Computed values

DFT (r2SCAN) run on amorphous multicomponent oxide with In, Ga and Zn cations in a mole ratio of 3:1:2, In atom (bonded to 5 O; 3.94 Å from the defect) at interstitial H (charge -1; as H on metal; nearest metals In at 1.8 Å, In at 2.1 Å, Zn at 2.6 Å, Ga at 3.1 Å and In at 3.2 Å) (remark: such values missed their lab check, which had only other elements; a learned potential made the glass; usually not the lowest form at this charge) finished: ¹¹⁵In quadrupolar coupling constant C_Q = -208 MHz, EFG tensor asymmetry = 0.59
rev-vdW-DF2 run on a-SiO2 (4.1 OH/nm²), band of the antisymmetric Si-O stretch of O bonded to two Si (one mode per cell) at the reacting site after the step O-H* + Si(nPr)(OMe)3 → O-Si(nPr)(OMe)2* + MeOH, 1.5 nm² surface cell (remark: such values missed their lab check in r2SCAN+rVV10; one small patch, and a learned potential made the glass; the product may have lower forms) finished: vibrational frequency in the harmonic approximation = 1126 cm-1
B2GP-PLYP-D3(BJ)//ωB97X-D3(BJ) run on gaseous BHFCl, name: chlorofluoroborane finished: vertical ionization energy = 12.38 eV, adiabatic ionization potential = 11.95 eV
DFT (PBEsol) run on hydroxylated tetragonal SrTiO3(001), SrO-ended, with 3.3 OH that bridge two Sr and 3.3 lattice OH per nm², band of the skeletal bend at OH bonded to two Sr and Ti (mixed with the skeletal bend at OH bonded to two Sr; 3 modes per cell), 1.2 nm² surface cell (remark: not checked against measurements; the real surface's full reconstruction is left out; less sure, as it couples to atoms that were held) finished: absolute IR intensity A per cell (E-field perpendicular to the surface) = 3.5 km/mol
HSE06 on r²SCAN geometries run on amorphous ternary oxide containing gallium and zinc in a mole ratio of 5 to 1, Ga atom (neighbours O at 1.86, 1.86, 1.88 and 1.89 Å; nearest metal Ga at 2.94 Å; 4.07 Å from the defect) at an O vacancy holding two H (charge +1; as one H on metal and a hydroxyl; the missing O was bonded to 3 Ga; nearest metals Ga at 1.8 Å, Ga at 1.9 Å, Ga at 2.3 Å, Zn at 2.8 Å and Ga at 3.0 Å) (remark: not checked against measurements; a learned potential made the glass; this method's Ga and In couplings were 30 to 70% too small in two measured radicals; the isotropic part lacks core polarization; this form is never the stable one in HSE06) finished: isotropic component of the ⁶⁹Ga hyperfine coupling tensor = 35.2 MHz, smallest-magnitude principal component of the ⁶⁹Ga HFC tensor = 33.8 MHz, intermediate-magnitude ⁶⁹Ga A-tensor principal component = 34.3 MHz, largest-magnitude ⁶⁹Ga A-tensor principal component = 37.3 MHz
hybrid DFT (HSE06) run on zinc blende GaP (F-43m), complex of H in an interstitial position and N at the P position, lowest-energy structure taken separately for each charge (remark: not checked against measurements) finished: (0/−) thermodynamic transition level above the valence band edge = 1.87 eV, pressure coefficient of the (0/-1) transition level relative to the valence band maximum = -80 meV/GPa, pressure coefficient of the energy separation from the (0/-1) level up to the CBM = 60 meV/GPa
optB88-vdW//rev-vdW-DF2 run on surface reaction O3_ads → O2_ads + O_ads on Rh(111) with 9.9 × 10¹⁴ cm⁻² of preadsorbed O, supercell area of 1.01 nm² (remark: not checked against measurements; the layer rearranges into a higher form than its reference, and a lower one may exist; it may split as it lands; the search may have missed a lower arrangement of the layer) finished: reaction energy with each species adsorbed separately = -1.32 eV
HSE06 + transition-state theory with r²SCAN prefactors run on an O vacancy in amorphous In-Ga-Zn oxide (In:Ga:Zn = 1:3:2), 168-atom sample no. 7 (remark: a learned potential made the glass; not checked against measurements) finished: log₁₀(D / cm² s⁻¹) in charge state +2 at 100 °C = -19.2, log₁₀(D / cm² s⁻¹) in charge state +2 at 200 °C = -15.4, log₁₀(D / cm² s⁻¹) in charge state +2 at 300 °C = -12.9, log₁₀(D / cm² s⁻¹) in charge state +2 at 400 °C = -11.2
PBEsol ΔSCF on r²SCAN+rVV10 geometries run on pristine Ru(0001), F atom (bonded to Ta; F-Ta 1.87 Å) of intact adsorbed TaF5, surface coverage 0.99 nm⁻² (remark: not checked against measurements) finished: F 1s XPS chemical shift from F in the 1.88 Å F–Ta bond of gas-phase TaF5 (work function of the adsorbate-free surface added) = -3.03 eV
DFT (r2SCAN) run on amorphous InGaZnO4 with a low mass density of 4.75 g cm⁻³, H atom (neighbours Ga at 1.58 Å (which has 3 O), Zn at 2.24 Å (3 O); nearest O at 2.81 and 2.92 Å) at an O vacancy holding one H (charge -1; as H on metal; the missing O was bonded to 1 Ga and 2 Zn; nearest metals Ga at 1.8 Å, Zn at 2.3 Å, Zn at 2.7 Å, In at 3.1 Å and Ga at 3.8 Å) (remark: such values missed their lab check, which had only other elements; a learned potential made the glass; metals trap two of the electrons, and in HSE06 such forms are almost never as stable as charge +1) finished: ²H quadrupolar coupling constant (C_Q) = 0.071 MHz, EFG tensor asymmetry = 0.07
PBEsol + Boltzmann transport with a constant mean free path run on hexagonal CaGe2 (P63mc), r2SCAN-relaxed structure (remark: the same calculation in r2SCAN missed its lab check; the mean Hall coefficient's sign depends on the scattering that is assumed) finished: ordinary low-field Hall coefficient RH for B ∥ a at 295 K (negative for electrons) = -42.3 ×10⁻¹⁰ m³/C, low-field ordinary Hall coeff. (295 K, B ∥ c, n-type negative) = -34.1 ×10⁻¹⁰ m³/C, directional mean of the ordinary Hall coefficient for ωcτ ≪ 1 at 295 K (RH < 0 for electrons) = -39.5 ×10⁻¹⁰ m³/C
r²SCAN-D4//ωB97X-D3(BJ) run on gas-phase reaction Si(CH3)3(OCH3) + Si(OH)(OSiH3)3 → Si(CH3)3(OSi(OSiH3)3) + CH3OH, second reactant: a molecular model of a lone silanol; surface modeled: silica (remark: not checked against measurements) finished: enthalpy barrier at 298 K with respect to the free reactants on the singlet potential energy surface = 84.9 kJ mol⁻¹